First-principles data

When MgZnGa(11-20) surface [P-6m2] (10.8 Å thick) is calculated with HSEsol, the theoretical band gap is 0.0 eV.

We ran DFT-r2SCAN on Al8N4As3P [Cm] and found that its volume is 15 Å³/atom.

When A15 V3Rh is calculated with DFT-PBEsol, the density of states within about 0.4 eV of the Fermi level is 0.961 states/eV per atom.

We ran DFT-HSE06 on TiNb2Ru3(110) surface [P4/mmm] (10.7 Å thick) and found that its work function is 4.5 eV.

We ran DFT-r2SCAN on an Al dopant on an As site (AlAs) (site 2 of 2) in Cs2Mo3As3 [P-6m2] (sublattice concentration 1/12) and found that its lattice constant a is 10.90 Å, its lattice constant c is 4.451 Å, its mean distance from the doped site to its 4 nearest neighbours is 2.718 Å and its change in volume per atom is 0.855 %.

When a Se dopant on a Cl site (SeCl) in Fr2SiCl6 [Fm-3m] (sublattice concentration 1/24) is calculated with DFT-HSE06 (remark: doubtful: the run may have ended in a false, metastable or unconverged electronic or spin state), the theoretical widest gap near the Fermi level is 2.715 eV and the theoretical gap between filled and empty levels is 0.000 eV.

When Ti substituting for V (site 2 of 3) in Ba5V5O14 [P-3m1] (1 in 5) is calculated with DFT-PBEsol, the density of states within about 0.4 eV of the Fermi level is 0.377 states/eV per atom, the spin polarisation near the Fermi level is 59.45 %, the net spin moment of the cell is 3.999 μB and the largest spin moment on one atom is 1.209 μB.

We ran DFT-r2SCAN on Rb2NaZrOF5(100) surface [I4mm] (12.3 Å thick) and found that its surface energy is 0.4 J/m2.

When TiAl2 [C2/m] is calculated with DFT-HSE06, the density of states within about 0.4 eV of the Fermi level is 0.332 states/eV per atom.

When BaMnF4(010) surface [Cmc21] (7.5 Å thick) is calculated with HSEsol (remark: not the ground state), the theoretical band gap is 4.5 eV.

When Sr3In4Al2(010) surface [C2/m] (9.7 Å thick) is calculated with DFT-r2SCAN, the surface energy is 0.8 J/m2.

We ran PET-MAD-S 1.6 (machine-learned potential) on a neutral Ge vacancy in Y3AgAl3Ge2 [P31m] (27-atom cell, from the pure elements) and found that its formation energy is 2.1 eV.

We ran DFT-HSE06 on Sr2SnO4 [P42/ncm] (remark: doubtful: it includes the strain energy of another functional's geometry) and found that its formation energy is -2.4 eV/atom.

We ran DFT-HSE06 on V5Al3 [I4/mmm] (remark: doubtful: it includes the strain energy of another functional's geometry) and found that its formation energy is -0.3 eV/atom.

When a neutral Ti vacancy defect (VTi) in TiHf2C2N [P3m1] (24-atom supercell, referenced to the pure elements) is calculated with DFT-HSE06 (remark: doubtful: it includes the strain energy of another functional's geometry), the formation energy is 7.1 eV.

When CoSb2O6(10-11) surface [P-31m] (9.4 Å thick) is calculated with PBEsol+DMFT (remark: not the ground state), the largest lasting moment of a d shell in the paramagnet is 2.899 μB and the largest instantaneous moment of a d shell is 2.920 μB.